Calculated properties

BeGd$_{2}$EuO$_{5}$ (No. 62) / HSE06 / calculated bandgap energy: 0.39 eV
Al$_{2}$ZnV (No. 123) / r²SCAN / density: 4.90 g/cm³ / energy above the convex hull of competing phases: 44 meV atom⁻¹ / crystal binding energy relative to isolated atoms: 3.55 eV per atom / N(E$_{F}$): 0.34 per eV per atom